monoclinic ZrO2 [P21/c], Nb on Zr's site next to Si on Zr's site, charge 0, spin 1/2, about C1 symmetry, nucleus: Zr with 7 O at 2.03 to 2.36 Å, 3.5 Å from the atom with the most spin by PBEsol on HSE06 geometries (remark: hardly checked against measurements for such a metal; the isotropic part lacks core polarization) → anisotropic component (A∥ − A_iso)/2 of the ⁹¹Zr hyperfine tensor -0.60 MHz